First-principles data

At the PBEsol level, ordered Cd<sub>0.25</sub>Hg<sub>0.75</sub>Te [P-43m] shows a bulk modulus B<sub>0</sub> of 42 GPa.